DFT results

second TS in the Si-Ge bond-breaking reaction of the SiGe model cluster Si(SiH3)2(OH)-GeH3 with OH⁻(aq), 3 further explicit waters, etchant at 1 mol/L, direct path with no adduct; at this point: H transfer by ωB97M-V/SMD//B3LYP-D4 => intrinsic atomic orbital charge on the central Si 1.08 e, intrinsic atomic orbital charge on the leaving Ge -0.07 e
the fourth transition state in the aqueous cleavage of the Si-Si bond of SiH3-SiH3 (a cluster model of silicon) by F⁻ with NH4⁺, 3 further explicit waters, etchant at 1 mol/L, its parts already together, associative path; at this point: H transfer by ωB97M-V/SMD//B3LYP-D4 => intrinsic atomic orbital charge on the central Si 1.06 e, intrinsic atomic orbital charge on the leaving Si -0.09 e
the intermediate in the aqueous cleavage of the Si-Si bond of Si(OH)2-Si on an edge of a ten-atom cage cut from silicon and capped with H, as on a (100) face (a cluster model of silicon) by water, 3 further explicit waters, in pure water, direct path with no adduct; at this point: with the bond broken and a new group on the center by ωB97M-V/SMD//B3LYP-D4 => intrinsic atomic orbital charge on the central Si 1.58 e, intrinsic atomic orbital charge on the leaving Si -0.38 e
third transition state in the aqueous cleavage of the Si-Si bond of Si(SiH3)(OH)F-SiH3 (a cluster model of silicon) by OH⁻, 3 further explicit waters, etchant at 1 mol/L, associative path; at this point: H transfer by ωB97M-V/SMD//B3LYP-D4 => intrinsic atomic orbital charge on the central Si 1.57 e, intrinsic atomic orbital charge on the leaving Si -0.09 e
second intermediate in the aqueous cleavage of the Si-Si bond of SiH2(OH)-SiF3 (a cluster model of silicon) by HF2⁻, 3 further explicit waters, etchant at 1 mol/L, associative path; at this point: with the bond broken and a new group on the center by ωB97M-V/SMD//B3LYP-D4 => intrinsic atomic orbital charge on the central Si 1.45 e, intrinsic atomic orbital charge on the leaving Si 0.96 e, Si-F Wiberg bond order (new bond) 0.60
the third transition state in the aqueous cleavage of the Si-Si bond of Si(OH)2-Si on an edge of a ten-atom cage cut from silicon and capped with H, as on a (100) face (a cluster model of silicon) by HF, 3 further explicit waters, etchant at 1 mol/L, associative path; at this point: 2 H transfers by ωB97M-V/SMD//B3LYP-D4 => intrinsic atomic orbital charge on the central Si 1.61 e, intrinsic atomic orbital charge on the leaving Si -0.23 e
second intermediate in the aqueous cleavage of the Si-Si bond of Si(OH)-Si at a corner of a ten-atom cage cut from silicon and capped with H, as on a (111) face (a cluster model of silicon) by F⁻, 3 further explicit waters, etchant at 1 mol/L, associative path; at this point: with the bond broken and a new group on the center by ωB97M-V/SMD//B3LYP-D4 => intrinsic atomic orbital charge on the central Si 1.11 e, intrinsic atomic orbital charge on the leaving Si -0.28 e, Si-F Wiberg bond order (new bond) 0.57
the second intermediate in the aqueous cleavage of the Si-Si bond of SiH2(SiH3)-SiH3 (a cluster model of silicon) by OH⁻, 3 further explicit waters, etchant at 1 mol/L, associative path; at this point: with the bond broken and a new group on the center by ωB97M-V/SMD//B3LYP-D4 => intrinsic atomic orbital charge on the central Si 0.84 e, intrinsic atomic orbital charge on the leaving Si -0.21 e, Si-O Wiberg bond order (new bond) 0.75
second transition state in the aqueous cleavage of the Si-Si bond of Si(SiH3)(CH3)(OH)-SiH3 (a cluster model of silicon with carbon) by water, 3 further explicit waters, in pure water, direct path with no adduct; at this point: 2 H transfers by ωB97M-V/SMD//B3LYP-D4 => intrinsic atomic orbital charge on the central Si 1.41 e, intrinsic atomic orbital charge on the leaving Si -0.08 e
third transition state in the aqueous cleavage of the Si-H bond of Si(SiH3)3-H (a cluster model of silicon) by OH⁻ with N(CH3)4⁺, 3 further explicit waters, etchant at 1 mol/L, its parts already together, associative path; at this point: 2 H transfers by ωB97M-V/SMD//B3LYP-D4 => intrinsic atomic orbital charge on the central Si 0.52 e, intrinsic atomic orbital charge on the leaving H -0.44 e